DFT results

At the PBEsol level, Zn-site Ga (Ga_Zn) in hexagonal NbIrZn (P-62m) (1 in every 9 substituted) shows a N(E) within ~0.4 eV of E_F of 0.691 states/eV per atom.

According to optPBE-vdW, rhombohedral Y8As4PSe3 (R-3m) has a N(E) within ~0.4 eV of E_F of 0.303 states/eV per atom.

At the LDA level, a sheet of Pd2Te2SeS shows a N(E) within ~0.4 eV of E_F of 0.458 states/eV per atom.

According to LDA, Au substituting for Zn in CaZnAl (C2/m) (1 in 12) has a N(E) within ~0.4 eV of E_F of 0.485 states/eV per atom.

At the HSE06 level, a neutral Ca vacancy (V_Ca) in tetragonal CaY2AlO (P4/mmm) (30-atom supercell) shows a N(E) within ~0.4 eV of E_F of 0.307 states/eV per atom.

At the r2SCAN+SOC level, a neutral Ge vacancy in SnGeSi (P-3m1) (24-atom cell) shows a N(E) within ~0.4 eV of E_F of 0.267 states/eV per atom.

At the HSE06 level, tetragonal Pd3NiSe4 (P42/m) (remark: doubtful: the average over energy may be far from the value at the Fermi level itself, and can even change the other way) shows a N(E) within ~0.4 eV of E_F of 0.050 states/eV per atom.

At the r2SCAN+SOC level, the neutral N interstitial (N_i) in orthorhombic Hf4IrZn3 (Pmmm) (32-atom supercell) shows a N(E) within ~0.4 eV of E_F of 0.481 states/eV per atom.

According to PBEsol, a neutral F vacancy (V_F) (site 2 of 3) in monoclinic AgRhF5 (C2/c) (28-atom supercell) has a N(E) within ~0.4 eV of E_F of 0.702 states/eV per atom, a degree of spin polarisation around E_F of -26.07 %, a total spin magnetic moment of the cell of 2.794 μB and a largest local spin magnetic moment μ_spin of 0.374 μB.

According to PBEsol, In substituting for Sn (next to 4 Au and 2 Sb) in AuSn3Sb2 (I4/mmm) (1 in 15) has a N(E) within ~0.4 eV of E_F of 0.469 states/eV per atom.

According to PBEsol, cubic ScNi4Zn (F-43m) has a N(E) within ~0.4 eV of E_F of 0.762 states/eV per atom.

At the r2SCAN level, Al-site Co (Co_Al) in Heusler TiCu2Al (1 in every 8 substituted) shows a N(E) within ~0.4 eV of E_F of 0.406 states/eV per atom, a degree of spin polarisation around E_F of -5.52 % and a largest local spin magnetic moment μ_spin of 1.990 μB.

According to v2-sregTM, Ir-site Pd (Pd_Ir) in hexagonal IrAl3 (P63/mmc) (doped with 12.5% palladium) has a N(E) within ~0.4 eV of E_F of 0.248 states/eV per atom.

According to optB88-vdW, As-site Cu (Cu_As) in cubic Ag3AsO4 (P-43n) (1 in every 4 substituted) has a N(E) within ~0.4 eV of E_F of 0.606 states/eV per atom, a total spin magnetic moment of the cell of 0.004 μB and a largest local spin magnetic moment μ_spin of 0.000 μB.

At the LDA level, a neutral Hf vacancy (V_Hf) (site 1 of 3) in rhombohedral Hf2Se3 (R-3) (30-atom supercell) shows a N(E) within ~0.4 eV of E_F of 0.401 states/eV per atom.

At the r2SCAN level, Y3Co2Sn3 (P-1) shows a N(E) within ~0.4 eV of E_F of 0.607 states/eV per atom.